At the PBEsol level, Ge at the Sb position (GeSb) in Ti$_{2}$SbS in R3m (1 in 16) shows a DOS near E$_{F}$ (about ±0.4 eV) of 0.646 states/eV per atom. At the r²SCAN level, a neutral Sc interstitial (Sc$_\text{i}$) in scandium indium nitride ScInN$_{2}$ in Pmc2$_{1}$ (32-atom cell) shows a max. displacement of host atoms of 1.536 Å.